| compound | case | method | longest intra-adsorbate Mo-O bond length [angstrom] | longest intra-adsorbate C-O bond length [angstrom] |
|---|---|---|---|---|
| Mo(acac)3 adsorbed on Mo(110) precovered with 4.6 CH3 per nm² | 1.75 nm² cell, acac: acetylacetonate | rev-vdW-DF2 | 2.12 | 1.42 |